Computed values

## Al4La (I4/mmm)
vdW-DF-C09 results
density of states within about 0.2 eV of the Fermi level: 0.540 states/eV per atom

## ZrLaSi3 (P63/mmc)
HSE results
density of states within about 0.2 eV of the Fermi level: 0.194 states/eV per atom